We ran r2SCAN+rVV10 on P-3m1 Sc2C(0001) on Fm-3m CaF2(111) and found that its smallest cross-interface atomic separation is 2.22 Å and its interface dipole Δ is 2.53 eV.
We ran r2SCAN+rVV10 on Pt (111) grown on B6As (10-11), lattice match 2 and found that its smallest cross-interface atomic separation is 2.12 Å and its interface dipole Δ is -0.0297 eV.